Compound	System	Method	Remark	Result
free-standing Hf0.5Zr0.5O2 slab (parent phase: polar orthorhombic Pca21, orientation: (010), cation layers: 5)	polar c axis, layer-by-layer Hf/Zr ordering, no adsorbates	r²SCAN+rVV10	not checked against measurements	E_surf (mean of both faces) 2.3 J m⁻²; energy measured from that of the bulk P21/c monoclinic structure 804.0 meV per cation; parent-crystal ΔE vs. bulk monoclinic (P21/c) 38.7 meV per cation; absolute value of the vacuum-level discontinuity across the film 0.32 eV
HNEtMe adsorbed on hydroxylated α-Al2O3(0001), with 15.3 bridging OH per nm²	molecular adsorption, coverage 0.73 nm⁻²	RPBE-D3//r²SCAN+rVV10	not checked against measurements	E_ads (negative for stable adsorption) -0.71 eV
amorphous InGaZnO4 (a-InGaZnO4)	O atom (bonded to 2 In and 2 Zn; 3.44 Å from the defect) at interstitial H (charge -1; as a hydroxyl; nearest metals Zn at 2.4 Å, Zn at 2.6 Å, In at 2.8 Å, In at 2.8 Å and In at 2.9 Å)	LAK on r²SCAN geometries	such values missed their lab check; a learned potential made the glass; it may ionize in a larger cell; metals trap two of the electrons, and in HSE06 such forms are almost never as stable as charge +1	oxygen-17 quadrupolar coupling C_Q -1.96 MHz
reaction C6H6* → cyclo[CCHCHCHCHCH]* + H* on Mo/N-terminated β-Mo2N(001)	-	harmonic transition-state theory on rev-vdW-DF2	this method missed its lab check on barriers	log10 k_fwd (s⁻¹) at 200 °C 2.1; log10 k_fwd (s⁻¹) at 300 °C 4.0; log10 k_fwd (s⁻¹) at 400 °C 5.3; common logarithm of the rate constant of the back reaction in s⁻¹ per site, at 300 °C and unit coverages 6.6; log10 of the fraction of gas-phase collisions with the surface that lead to reaction at 300 °C 0.0